Simulation summary

According to r²SCAN+rVV10, a free-standing (101) film of 8 cation layers cut from polar orthorhombic (Pca21) ZrO2 (polar axis c, with 1 NH3 taken up on each face per 37 Å² cell) (remark: not checked against measurements; the bare film is only metastable; it may have no barrier to the lower form; sensitive to the arrangement of H; only metastable) has an IP − IP_bare (each from the bulk valence band edge and averaged over both faces) of -0.05 eV.
According to HSE06 on r²SCAN+rVV10 geometries, a free-standing Hf0.5Zr0.5O2 slab (parent phase: antipolar orthorhombic Pbca, orientation: (100), cation layers: 6) (indices in the a, b, c = 10.0, 5.2, 5.1 Å setting, Hf/Zr alternating plane by plane, after adsorption of 2 H2O per side per 27 Å² cell) (remark: not checked against measurements; the bare film is only metastable; sensitive to the arrangement of H) has an IP − IP_bare (each from the bulk valence band edge and averaged over both faces) of -0.45 eV.